Computed values

[r2SCAN+rVV10] C4H14Li2O12P4 [#15]: energy above hull (E_hull) = 44 meV/atom, E_coh = 4.49 eV atom⁻¹, crystal density = 1.94 g/cc
[r2SCAN+rVV10] CuCs2Cl7 [#139]: heat of formation = -1.31 eV atom⁻¹
[r2SCAN+rVV10] C8H14Cl2N10 [#2]: average C Bader charge = 0.68 e, average H Bader charge = 0.38 e, average N Bader charge = -0.93 e, average Cl Bader charge = -0.78 e
[r2SCAN] Sr4Zn3Al [Pmm2]: density of states at the Fermi energy = 0.75 per eV per atom
[r2SCAN+rVV10] Hg2BiCsBr8 [#2]: barycentre of the filled part of the Hg 5d band referenced to the valence band edge E_v = -5.78 eV, n(Br 4p) per atom summed over filled states = 5.5, barycentre of the filled part of the Br 4p band referenced to the valence band edge E_v = -1.57 eV
[r2SCAN] Zn11PdZr [#12]: avg. Bader vol. (Zr) = 16.5 Å^3, avg. Bader vol. (Pd) = 17.7 Å^3, avg. Bader vol. (Zn) = 14.3 Å^3
[HSE06] Ga2TeSeS [#9]: theoretical bandgap = 2.58 eV
[r2SCAN+rVV10] struvite-type KMgAsO4·6H2O: conduction-band mass along the layers = 0.52 m0, electron density-of-states effective mass = 0.52 m0, electron effective density of states (Nc) at 300 K = 9.3e+18 cm⁻³, energy separation between the two lowest conduction bands = 1.14 eV, hole effective mass = 27 m0, in-plane hole effective mass = 28 m0
[r2SCAN] Ba4OF6 [#186]: ab-plane hole mass = 20 m0
[r2SCAN] Co8Mg3La [#160]: distance between nearest cobalt atoms = 2.39 Å, Mg–Co nearest-neighbor distance = 2.76 Å, La–Co nearest-neighbor distance = 2.88 Å
[r2SCAN+rVV10] Ta2CSeS [#156]: imaginary dielectric function ε_2 (interband only) at 0.5 eV = 41, imaginary dielectric function ε_2 (interband only) at 0.75 eV = 46, imaginary dielectric function ε_2 (interband only) at 1 eV = 20, imaginary dielectric function ε_2 (interband only) at 1.25 eV = 9.2, imaginary dielectric function ε_2 (interband only) at 1.5 eV = 5.9, imaginary dielectric function ε_2 (interband only) at 2 eV = 4.8
[r2SCAN] Ir2HfSc2 [#164]: imaginary dielectric function ε_2 (interband only) at 0.5 eV = 18, imaginary dielectric function ε_2 (interband only) at 0.75 eV = 12, imaginary dielectric function ε_2 (interband only) at 1 eV = 9.8, imaginary dielectric function ε_2 (interband only) at 1.25 eV = 11, imaginary dielectric function ε_2 (interband only) at 1.5 eV = 12, imaginary dielectric function ε_2 (interband only) at 2 eV = 23
[r2SCAN] Pt8Ge [I4/mmm]: avg. Bader vol. (Pt) = 15.7 Å^3, avg. Bader vol. (Ge) = 11.5 Å^3
[r2SCAN+rVV10] ReRbCl6 [#15]: theoretical E_g (with SOC) = 0.00 eV
[r2SCAN] Sn2Zn2Eu [#11]: partial DOS of Eu 5d states at E_F per eV and Eu atom = 0.16, partial DOS of Eu 4f states at E_F per eV and Eu atom = 0.18, partial DOS of Zn 3d states at E_F per eV and Zn atom = 0.005, partial DOS of Sn 5s states at E_F per eV and Sn atom = 0.031, partial DOS of Sn 5p states at E_F per eV and Sn atom = 0.21
[r2SCAN] Cu2Pd5Sb [#139]: atomic volume = 14.7 Å³ per atom
[r2SCAN+rVV10] Sr3Zn2Sb4 [C2/m]: elastic stiffness constant C11 = 72.5 GPa, elastic stiffness constant C12 = 24.1 GPa, elastic stiffness constant C13 = 19.7 GPa, elastic stiffness constant C22 = 75.6 GPa, elastic stiffness constant C23 = 37.9 GPa, elastic stiffness constant C33 = 70.3 GPa
[r2SCAN] Mg2NiIn [P4/mmm]: imaginary dielectric function ε_2 (interband only) at 3 eV = 10, imaginary dielectric function ε_2 (interband only) at 5 eV = 2.8
[r2SCAN] NbTi2B6 [#191]: distance between nearest boron atoms = 1.73 Å, Ti–B nearest-neighbor distance = 2.39 Å, Nb–B nearest-neighbor distance = 2.41 Å
[r2SCAN shifted to the HSE06 gap] GaScSr2S5 [#36]: threshold energy for direct absorption of 1 per micrometer = 3.18 eV, theoretical absorption onset energy minus bandgap = 0.25 eV, threshold energy for direct absorption of 10 per micrometer = 3.91 eV, direct-transition absorption coefficient α(589 nm) = 0.00 per μm, ideal solar cell efficiency η (thickness L = 0.5 μm, direct absorption) = 2.7 %
[r2SCAN] Sn2In3 [#71]: unscreened Drude plasma frequency ħω_p = 9.70 eV, smallest principal value of unscreened ħω_p = 9.41 eV, energy of the lowest-lying plasmon = 12.10 eV, −Re(ε)/Im(ε) at a wavelength of 633 nm = 1.5, total solar absorptance of an opaque surface = 13 %, visible light transmission (VLT) through a 10 nm film = 11 %
[r2SCAN] Na3CuTi2S6 [C2/m]: theoretical bandgap = 0.49 eV
[r2SCAN] Al3AuPd2Hf3 [#189]: heat of formation = -0.68 eV atom⁻¹
[r2SCAN+U+rVV10 shifted to the HSE06 gap] Co2MnO6 [Cmce]: theoretical absorption onset energy minus bandgap = 0.24 eV, threshold energy for direct absorption of 10 per micrometer = 2.91 eV, direct-transition absorption coefficient α(589 nm) = 0.00 per μm, ideal solar cell efficiency η (thickness L = 0.5 μm, direct absorption) = 10.7 %